First-principles data

Calculations on the reactant complex of the gas-phase oxidative addition Ru(CH3)Cp(CO) + Cl2 → Ru(CH3)CpCl2(CO) (total electron spin 0) with PW6B95-D3(BJ)//ωB97X-D3(BJ) (remark: not checked against measurements) yield a ΔH_298 with respect to the isolated reactants of -86.2 kJ/mol.
With hybrid DFT (HSE06), we obtain for a pair made of magnesium on the aluminum site and magnesium on the aluminum site (Mg$_{\mathrm{Al}}$–Mg$_{\mathrm{Al}}$) in sapphire (Al$_2$O$_3$) (charge +1, spin 3/2, about C1 symmetry, nucleus: Al with 6 O at 1.83 to 2.01 Å, 1.83 Å from the atom with the most spin, mean of 2 alike) (remark: the ground state is unsure) an aluminum-27 nuclear quadrupole coupling eQV_zz/h of 3.40 MHz, a quadrupolar asymmetry parameter η$_Q$ of 0.82, a net unpaired spin inside the atomic Voronoi polyhedron of -0.009 electrons, an atomic s spin population ρ$_s$ (PAW sphere) of -0.003 electrons, a l = 1 component of the spin population in the atom's PAW sphere of -0.005 electrons and a N$_d$↑ − N$_d$↓ in the atom's PAW sphere of -0.002 electrons.
With PBE0-D3(BJ)//ωB97X-D3(BJ), we obtain for the gas-phase dissociation Nb(O)H(OiPr)2 → Nb(O)H(OiPr) + OiPr (remark: not checked against measurements) a bond dissociation energy at 0 K of 4.82 eV.
With r2SCAN+rVV10, we obtain for InMe3 adsorbed on GaAs(100)-(2×2), ending in As-S pairs (coverage 0.78 per nm², intact) (remark: at best metastable, as a reacted form is lower in r2SCAN+rVV10) a minimum In-S distance between adsorbate In and surface S of 2.85 Å and a largest change in In–C bond distance upon adsorption of 0.024 Å.
Calculations on a free-standing (101) slab of tetragonal (P42/nmc) Hf$_{0.5}$Zr$_{0.5}$O$_2$ with 6 cation layers (indexed on a 3.6 × 3.6 × 5.2 Å cell, Hf/Zr in alternating planes, bare, 1 Ca_Hf + 1 V_O per 45 Å² cell, dopants in the middle layers) with one-shot HSE06 on r2SCAN+rVV10 orbitals and geometries (remark: not checked against measurements; the doped film is only metastable; includes a rearrangement of a face) yield an incorporation energy per Ca dopant from rocksalt CaO, with monoclinic HfO$_2$ as by-product of -0.243 eV per Ca.
Calculations on dissociation of adsorbed SiCl$_4$ into SiCl$_3$* and Cl* on Si-terminated CoSi$_2$(111) bearing 1.3 ⁱPr-amd per nm² (1.49 nm² cell, iPr-amd: N,N'-diisopropylacetamidinate) with optB88-vdW//rev-vdW-DF2 (remark: the same calculation in rev-vdW-DF2 missed its lab check on clean surfaces' barriers; the saddle is mainly another motion than the bond's breaking; the clean surface's cell may differ in width) yield a change in transition-state energy from the clean surface, with both energies relative to the gas of -0.27 eV.
With DFT (r2SCAN), we obtain for a pair made of germanium at a substitutional site and nitrogen at a substitutional site (Ge$_{\mathrm{Si}}$–N$_{\mathrm{Si}}$) in diamond cubic Si [Fd$\bar{3}$m] (μ$_{tot}$(q = 0) = 1 μB, μ$_{tot}$(q = -1) = 0 μB) (remark: such values missed their lab check) a Franck–Condon relaxation energy in charge state 0 after a vertical transition from charge state -1 of 0.26 eV, a Huang–Rhys factor S for relaxation in charge state 0 from the geometry of charge state -1 of 15, an effective phonon energy at charge 0, 0/-1 configuration coordinate of 17 meV, a Franck–Condon relaxation energy in charge state -1 after a vertical transition from charge state 0 of 0.17 eV, a Huang–Rhys factor S for relaxation in charge state -1 from the geometry of charge state 0 of 11 and an effective phonon energy at charge -1, 0/-1 configuration coordinate of 16 meV.
Calculations on the reaction O(surface) + 2 HCl(g) → 2 Cl(surface) + H2O(g) on initially bare hexagonal La$_2$O$_3$(0001) surface with 2 Cl in place of each of 1.7 O per nm² (A = 1.20 nm² per surface cell) with rev-vdW-DF2//r2SCAN+rVV10 (remark: not checked against measurements) yield a mean energy change of the reaction on going from zero to this coverage of -2.36 eV and a mean reaction energy between 0.8 nm⁻² and this coverage of -2.40 eV.
With HSE06 on r2SCAN geometries, we obtain for an In atom (bonded to 6 O at 2.12 to 2.26 Å) in amorphous indium-zinc oxide (1:2 In:Zn) (quenched sample no. 7, free of defects) (remark: such values missed their lab check, which had only other elements; a learned potential made the glass) a ¹¹⁵In quadrupolar coupling constant C_Q of -183 MHz.
Calculations on the gas-phase oxidative addition RuCl4 + H2O → RuH(OH)Cl4 with ωB97M-V//ωB97X-D3(BJ) (remark: this method missed its lab check on activation energies; the saddle lies below the product; a ground state's spin is unsure; spin-contaminated) yield an activation enthalpy at 298 K relative to the separated reactants on the triplet surface of 274.4 kJ/mol.
With hybrid DFT (HSE06), we obtain for Zn-site K in tetragonal zinc orthostannate (Zn<sub>2</sub>SnO<sub>4</sub>) [P4<sub>1</sub>22] (at the 4c position, 4 × O at ⟨d⟩ = 1.99 Å) (remark: a lower state may be missing; a charge may not be stable; the host's gap may be too narrow; not checked against measurements) a (+1/0) level relative to the valence band maximum of 0.56 eV, a (+1/0) level's depth below the conduction band minimum of 2.75 eV, a (0/-1) level relative to the valence band maximum of 0.67 eV and a (0/-1) level's depth below the conduction band minimum of 2.64 eV.
Calculations on Al/Co-terminated CoAl(110) with one Co atom 0.2 Å below the surface replaced by S (structural relaxation displaces sulfur from the site) with RPBE on rescaled rev-vdW-DF2 geometries (remark: the same calculation in rev-vdW-DF2 missed its lab check on pure metals) yield a ΔE$_{subst}$ with H$_2$S(g) → S + H$_2$(g) as the S source and ferromagnetic Co(s) as the Co sink of -0.86 eV and a segregation energy ΔE$_{seg}$ referenced to a like site 4.1 Å beneath the surface (negative values favour this site) of -4.00 eV.
With TASK, we obtain for interstitial H near the interface of Al2O3 on cation-terminated In0.5Ga0.5As(001) (4.4 Å into the amorphous Al2O3 from interface 1, the upper cation-terminated (001) face of In0.5Ga0.5As against Al2O3, bonded to 1 O at charge +1, bonded to 1 Al at charge -1) (remark: one site in one model; not converged with the cell's size; its depth differs with its charge; the same calculation in HSE06 missed its lab check) an effective correlation energy U_eff at charge state 0 of -4.40 eV.
With r2SCAN ΔSCF on HSE06 geometries, we obtain for an O atom (bonded to 2 Si at 1.61 Å with an angle of 164°; 2.0 Å from the defect's centre; 4.1 Å into the amorphous SiO2 from the interface) at an O vacancy (charge 0; 4.4 Å into the amorphous SiO2 from the interface) in a stack of SiO$_2$/4H-SiC(11$\bar{2}$0) (remark: atoms' shifts narrowly missed their lab check; one small model of the interface) an O 1s chemical shift from the average binding energy in the bulk-like region of the amorphous SiO$_2$ in the absence of the defect of -0.15 eV.
Calculations on Al on Hf's site next to In on Hf's site in monoclinic HfO2 [P21/c] (charge -1, spin 1/2, about C1 symmetry, nucleus: In with 6 O at 2.09 to 2.37 Å, part of the defect, 2.66 Å from the atom with the most spin) with hybrid DFT (HSE06) (remark: this charge is never the stable one; the isotropic part lacks core polarization) yield a ¹¹⁵In HFC tensor principal value closest to zero of -42.2 MHz, a ¹¹⁵In A-tensor principal component (middle in magnitude) of -52.3 MHz and a largest-magnitude principal value of the ¹¹⁵In hyperfine tensor of -53.5 MHz.
With DFT (r2SCAN), we obtain for a Zn atom (bonded to 4 O; 3.34 Å from the defect) at interstitial H (charge -1; as H on metal; nearest metals Ga at 1.5 Å, Zn at 2.8 Å, Zn at 2.9 Å, Ga at 3.1 Å and Ga at 3.2 Å) in amorphous gallium-zinc oxide (1:1 Ga:Zn) (remark: such values missed their lab check; a learned potential made the glass; usually not the lowest form at this charge) a QCC C_Q for Zn-67 of -24.2 MHz and a η$_Q$ of 0.71.
With PBEsol ΔSCF on r2SCAN+rVV10 geometries, we obtain for a surface Ti atom (bonded to 5 O, and to C of the adsorbate; 0.4 Å below the adsorbate-free surface's top heavy atom; one of 2 alike) beside the adsorbed product of the step AlMe2* → AlMe* + Me* (earlier: AlMe3 monomer dissociates at its bond to Me) on bare anatase TiO2(101) (coverage 0.86 per nm²) (remark: its lab check passed, but had no case like this; its calibration, in a metal, may not carry over; the product may have lower forms; less sure for a transition metal in a compound) a Ti 2p3/2 BE (vs. E$_{vac}$ of the adsorbate-free surface, one-point calibration to experiment) of 462.50 eV.
With DFT (r2SCAN), we obtain for an O atom (bonded to 3 Ga; 2.72 Å from the defect) at an O vacancy holding one H (charge -1; as H on metal; the missing O was bonded to 3 Ga; nearest metals Ga at 1.7 Å, Ga at 1.9 Å, Ga at 2.1 Å, Ga at 3.1 Å and Ga at 3.3 Å) in Ga$_2$O$_3$ in the amorphous state (remark: not checked against measurements; a learned potential made the glass; metals trap two of the electrons; includes a lasting rearrangement of the glass; without the cell's charged background, about 0.2 eV higher per unit of positive charge; with the core hole its sign may differ) an initial-state O 1s core-level binding energy shift relative to the O average in the defect-free film of 0.22 eV and an initial-state chemical shift of the O 1s XPS binding energy from the same atom's defect-free value of -0.17 eV.
Calculations on aqueous-phase Si–H bond rupture in the hydrogen-rich nitride or polysilazane model SiH$_2$(NH$_2$)–H induced by OH⁻ (3 added explicit waters, c(etchant) = 1 mol/L, along the associative path) with ωB97M-V/SMD//B3LYP-D4 (remark: this method missed its lab check) yield a relative electronic energy of the pre-reactive complex (separated reactants set to zero) of -23.7 kJ/mol, an electronic energy of the Si–O bond-forming first transition state with respect to the separated reactants of -14.9 kJ/mol, a ΔE$_{el}$ (separated reactants → INT1 adduct) of -47.2 kJ/mol, a ΔE(TS2, H transfer) relative to separated reactants of -22.9 kJ/mol, a ΔE$_{elec}$ of INT2 (adduct) vs. separated reactants of -54.9 kJ/mol and an electronic energy of TS3 (Si–O bond formation) relative to separated reactants of -26.8 kJ/mol.
Calculations on the band of the N-H stretch of NH bonded to two Si (2 modes per cell) on amorphous Si3N4 with 4.3 F and 4.3 NH per nm² (1.2 nm² cell) with r2SCAN+rVV10 (remark: such values missed their lab check in r2SCAN+rVV10; one small patch, and a learned potential made the glass) yield a mean harmonic wavenumber weighted by IR intensity of 3576 1/cm, a fundamental frequency in the Morse oscillator model of 3418 1/cm and a harmonic freq. (deuterated, H → D) of 2618 1/cm.
Calculations on the reaction Ni(CH2CHCH2)(Cp)* → Ni(CH2CHCH2)* + (Cp)* on Al/Ni-terminated NiAl(110) precovered with 12.8 Al per nm² (lateral cell area: 0.94 nm²) with optB88-vdW//rev-vdW-DF2 (remark: this method puts whole depositions too far uphill; the surface itself rearranges) yield a reaction energy with each species adsorbed separately of -1.01 eV.
Calculations on an O atom (bonded to 3 Al at 1.73 to 1.88 Å; 1.8 Å from the defect's centre; 4.8 Å into the amorphous Al2O3 from the interface) at an O vacancy (charge +2; 4.2 Å into the amorphous Al2O3 from the interface) in a stack of amorphous Al$_2$O$_3$ capped with amorphous ZrO$_2$ with PBEsol ΔSCF on HSE06 geometries (remark: atoms' shifts narrowly missed their lab check; one small model of the interface; includes a wider rearrangement of the stack) yield an O 1s core-level shift relative to the same atom in the defect-free structure of 0.38 eV, a ΔE$_B$^initial(O 1s) vs. the same atom without the defect of 0.45 eV and a contribution of final-state screening to the oxygen 1s XPS shift compared with the same atom without the defect of -0.07 eV.
With DFT (PBEsol), we obtain for perovskite BaTiO3 with 6 Pb for Ba in 8 formula units (one quasi-random cell, stress-free, space group P4mm, pseudocubic axes a ≤ b ≤ c) (remark: not checked against measurements; includes local shifts around the defects) a mean Ti polar displacement along the a axis of 0.000 Å, an average Ti polar off-centering along b of 0.000 Å and a mean Ti polar displacement ⟨u$_c$⟩ of 0.290 Å.
With rev-vdW-DF2, we obtain for the band of the S-H stretch of SH bonded to Zn (one mode per cell) at the reacting site before the step S-H* + HfCl4 → S-HfCl3* + HCl on (110) face of zinc-blende ZnS covered with one H$_2$S per outermost zinc atom, with one in three molecules dissociated into SH and H (A$_{cell}$ = 1.2 nm²) an average length of the stretching bonds of 1.359 Å.
With r2SCAN+rVV10//rev-vdW-DF2, we obtain for the reaction CH$_3$CH$_2$I* → CH$_2$CH$_2$I* + H* on Ru(0001) precovered with 1.3 DMBD per nm² (1.59 nm² cell, dmbd: 2,3-dimethylbutadiene) (remark: the same calculation in rev-vdW-DF2 missed its lab check on clean surfaces' barriers; a reactant or product has no intact minimum; further bonds break past the saddle) an activation energy from the adsorbed reactant of 0.18 eV.
With HSE06 on r2SCAN geometries, we obtain for an O atom (bonded to 1 Ga and 2 Zn; 3.91 Å from the defect) at interstitial H (charge -1; as a hydroxyl; nearest metals Zn at 2.6 Å, Zn at 2.6 Å, Zn at 2.6 Å, Ga at 2.6 Å and Zn at 2.8 Å) in amorphous InGaZnO_x (In/Ga/Zn molar ratio 1/3/6) (remark: such values missed their lab check; a learned potential made the glass; it may ionize in a larger cell; metals trap two of the electrons, and in HSE06 such forms are almost never as stable as charge +1; includes a lasting rearrangement of the glass) a ¹⁷O quadrupolar coupling constant C_Q of 4.78 MHz.
Calculations on polar orthorhombic (Pca21) ZrO2 with La on 6.25% of the cation sites and Ta on 6.25% of the cation sites ((001) film at +2% biaxial strain, one quasi-random Zr28La2Ta2O64 cell, uniform polarization reversal with the polar and spacer layers swapping roles) with DFT (PBEsol) (remark: not checked against measurements) yield an energy of the switched state relative to the initial state, with the dopant sites unchanged of -3.9 meV per formula unit and a spontaneous polarization P$_s$ (half the switched charge along c) of 43.6 μC/cm².
Calculations on the reaction Si-O + H2 → Si-H + H-O of one molecule with one Si-O bond in a-SiOₓ (x = 1.75, Si$_{40}$O$_{70}$ model) (for a single 1.65 Å bond selected for its low transition-state energy, attacked Si coordinated by 2 O and 2 Si, leaving O by 2 Si, Si–O–Si angle 146°) with rev-vdW-DF2 on r2SCAN+rVV10 geometries (remark: not checked against measurements; the glass is a bond-switching model) yield an insertion energy of the intact molecule from the gas phase to a site beside the bond in the empty glass of -0.10 eV.
Calculations on gaseous TeEt2 (name: diethyltellurium) with binary-encounter-Bethe (BEB) theory on Hartree-Fock orbitals with an ωB97M-V threshold (remark: this method missed its lab check) yield a maximum total electron-impact ionization cross section of 16.6 Å².
Calculations on Cd on Ga's site next to Zn on Ga's site in zinc-blende GaP [F-43m] (in its lowest form at each charge) with hybrid DFT (HSE06) (remark: a charge isn't stable at this strain; not checked against measurements) yield a charge transition level ε(0/-1) relative to the VBM at +2% biaxial strain in the (001) plane, most favorable defect orientation of -0.004 eV.
Calculations on an O vacancy near the interface of Al2O3 on In-terminated InAs(001) (1.1 Å into the amorphous Al2O3 from interface 2, the lower cation-terminated (001) face of InAs against Al2O3, at a site bonded to 2 Al + 1 In, Fermi level at the VBM of InAs, against O2 molecules) with hybrid DFT (HSE06) (remark: one site in one model; not converged with the cell's size; not checked against measurements) yield an E$_{form}$(q = +1) of 4.08 eV.
With r2SCAN-D4/SMD//B3LYP-D4, we obtain for the aqueous cleavage of the Si-C bond of SiF3-C2H5 (a cluster model of a low-k film, as made or after a plasma) by F⁻ (3 further explicit waters, etchant at 1 mol/L, associative path) (remark: this method missed its lab check) a free energy of the pre-reaction complex with respect to the isolated reactants at 25 °C of 33.6 kJ/mol, a Gibbs energy of the first transition state relative to the separated reactants (Si-F forms and Si-O forms, 25 °C) of 85.7 kJ/mol, a Gibbs free energy change for forming the intermediate adduct from the separated reactants at 25 °C of 21.5 kJ/mol, a Gibbs energy at 25 °C of the second transition state, where the Si–C bond is cleaved and hydrogen is transferred, referenced to infinitely separated reactants of 107.1 kJ/mol and a ΔG of the product complex vs. separated reactants (25 °C) of -113.1 kJ/mol.